Computed values

compound & symmetry & case & theory & remark & result \\
\hline
V3Sn & P4/mmm & - & GGA-PBEsol & - & DOS near E$_{F}$ (about ±0.4 eV) 0.944 states/eV per atom \\
Ca2 Mo1 O6 Sc1 & C2/m & - & GGA-PBEsol & - & DOS near E$_{F}$ (about ±0.4 eV) 0.383 states/eV per atom; spin polarization P close to the Fermi level 36.75 %; largest atomic spin magnetic moment 0.392 μB \\
B4 Hf5 Nb1 & P4/m & - & SCAN & - & DOS near E$_{F}$ (about ±0.4 eV) 0.706 states/eV per atom \\
Ni5Si & Cmmm & - & GGA-PBEsol & - & DOS near E$_{F}$ (about ±0.4 eV) 1.143 states/eV per atom; spin polarization P close to the Fermi level -13.65 %; largest atomic spin magnetic moment 0.162 μB \\
Ge2 Hf1 Ta2 Zr1 & I4mm & neutral vacancy on the Zr sublattice (VZr), 30-atom cell & r²SCAN+rVV10+SOC & - & DOS near E$_{F}$ (about ±0.4 eV) 0.550 states/eV per atom \\
Al4 Co1 & I4/mmm & - & r²SCAN+SOC & - & DOS near E$_{F}$ (about ±0.4 eV) 0.407 states/eV per atom \\
V2PtSi2 & P4/mbm & Cr substituting for V, 1 in 12 & rMS-RPBEl & doubtful & DOS near E$_{F}$ (about ±0.4 eV) 0.623 states/eV per atom; spin polarization P close to the Fermi level 2.44 %; net spin magnetisation per cell 1.825 μB; largest atomic spin magnetic moment 2.624 μB \\
Cu4 Ru1 Ta1 & F-43m & - & GGA-PBEsol & - & DOS near E$_{F}$ (about ±0.4 eV) 0.617 states/eV per atom \\
4H-silver & P6$_{3}$/mmc & substitutional Bi atom (BiAg) (site 1 of 2), 1 in 48 & r²SCAN & - & DOS near E$_{F}$ (about ±0.4 eV) 0.257 states/eV per atom \\
Al1 Ca1 Cu2 & R-3m & neutral interstitial H (H$_\text{i}$), 32-atom cell & r²SCAN & - & DOS near E$_{F}$ (about ±0.4 eV) 0.395 states/eV per atom \\
Ga2 Ir1 La1 Pt1 & Cmme & Au-on-Pt substitution (AuPt), 1 in 6 & HSE & - & DOS near E$_{F}$ (about ±0.4 eV) 0.404 states/eV per atom \\
Pd3 Ti1 & I4/mmm & - & r²SCAN & - & DOS near E$_{F}$ (about ±0.4 eV) 0.573 states/eV per atom \\
Ni8Au & I4/mmm & neutral Au-on-Ni antisite (next to 2 Au and 10 Ni), 27-atom cell & r²SCAN & - & DOS near E$_{F}$ (about ±0.4 eV) 1.162 states/eV per atom; spin polarization P close to the Fermi level -75.19 %; net spin magnetisation per cell 17.15 μB; largest atomic spin magnetic moment 0.823 μB \\
Ni8 P1 & I4/mmm & Co-on-Ni substitution (CoNi) (next to 11 Ni and 1 P), 1 in 24 & r²SCAN & - & DOS near E$_{F}$ (about ±0.4 eV) 0.974 states/eV per atom; spin polarization P close to the Fermi level -54.04 %; net spin magnetisation per cell 13.46 μB; largest atomic spin magnetic moment 1.913 μB \\
Ba2 Mg6 Sn3 & P31m & Ca-on-Mg substitution (CaMg) (7-fold site), 1 in 18 & GGA-PBEsol & - & DOS near E$_{F}$ (about ±0.4 eV) 0.396 states/eV per atom \\
Mo1 N1 Ta1 & P4/nmm & Fe-on-Mo substitution (FeMo), 1 in 8 & HSE & - & DOS near E$_{F}$ (about ±0.4 eV) 0.237 states/eV per atom; spin polarization P close to the Fermi level 10.93 %; net spin magnetisation per cell 2.478 μB; largest atomic spin magnetic moment 3.017 μB \\
Al3 Fe1 Si2 Y3 & P-62m & - & v2-sregTM & - & DOS near E$_{F}$ (about ±0.4 eV) 0.494 states/eV per atom \\
In2 Pt3 & P6$_{3}$/mmc & - & MVS & doubtful & DOS near E$_{F}$ (about ±0.4 eV) 0.201 states/eV per atom \\
Al1 Cr4 W1 & F-43m & neutral W on the Cr site (WCr), 24-atom cell & AM05 & - & DOS near E$_{F}$ (about ±0.4 eV) 0.690 states/eV per atom \\
Cr2 N1 Rh1 & P-6m2 & neutral N on the Cr site (NCr), 36-atom cell & BEEF-vdW & - & DOS near E$_{F}$ (about ±0.4 eV) 0.904 states/eV per atom \\
Zr3Fe3NiGe2 & P31m & - & MGGAC & - & DOS near E$_{F}$ (about ±0.4 eV) 0.659 states/eV per atom; spin polarization P close to the Fermi level -29.87 %; largest atomic spin magnetic moment 2.935 μB \\
Ag5 Au5 Ba2 & Pmmm & Cs-on-Ba substitution (CsBa) (next to 12 Ag and 6 Au), 25% Cs & GGA-PBEsol & - & DOS near E$_{F}$ (about ±0.4 eV) 0.369 states/eV per atom \\
Ag6 Mg1 Y1 & C2/m & Pb-on-Ag substitution (PbAg) (next to 8 Ag, 3 Mg and 1 Y), 4.17% Pb & r²SCAN & - & DOS near E$_{F}$ (about ±0.4 eV) 0.352 states/eV per atom \\
Al1 Ru2 Si1 & P4/mmm & Fe-on-Ru substitution (FeRu), 1 in 16 & HSE & - & DOS near E$_{F}$ (about ±0.4 eV) 0.275 states/eV per atom \\